{"compound": "cubic BaSnO3(100) covered by tetragonal PbClF(001)", "method": "r2SCAN+rVV10", "work per unit area to separate the interface into two free surfaces [J/m^2]": 0.681, "shortest interatomic distance across the interface [angstrom]": 2.64, "dipole potential step across the interface [eV]": -0.326}
{"compound": "monoclinic Cu2SiSe3(010) covered by cubic CaF2(110)", "method": "r2SCAN+rVV10", "work per unit area to separate the interface into two free surfaces [J/m^2]": 0.817, "shortest interatomic distance across the interface [angstrom]": 1.69, "dipole potential step across the interface [eV]": -2.55}